Simulation summary

Task: estimate the DFT-PBEsol result for a sheet of HSnPO3 (+1.5% uniaxial strain in its plane, at right angles to a shortest lattice vector).
Answer: electron affinity 2.03 eV